Formula; Symmetry; System; Theory; Remark; CBM effective mass [mₑ]
carbon diselenide; Cmce; -; PBEsol+D3; doubtful; 1.68
Hg2SiTe4; P1; -; GGA-PBEsol; -; 0.14
C12H12CrO6; R3; at 1.5 GPa; optB86b-vdW; doubtful: the result may have an error that comes from the set-up or the analysis; 4.29
Ag₂TaPO₆; C2/m; -; r²SCAN; -; 0.57
LiCuAlGaSe₄; Ama2; -; PBEsol+D3(BJ); -; 0.11
lithium tetraselenophosphate; Pmn2₁; -; HSE; doubtful; 0.65
NaAuI₆; P1̄; -; GGA-PBEsol; -; 1.06
PbSnMgTe₃; C2/c; C2 configuration, 71% heteroatomic pairs; AK13; doubtful; 0.28
BaSe; Pm-3m; -; DFT-LDA; -; 0.27
C₁₀H₄Cl₅NO₂S; P1̄; -; r²SCAN+rVV10; doubtful; 5.72
Hf₂SnS₅Se; P3m1; -1.5% biaxial strain parallel to (0001); HSE06+D3; -; 0.47
NaClF; I4/mmm; (110) plane strained biaxially by +1.6%, remaining dimensions unchanged; PBEsol+D3(BJ); -; 1.03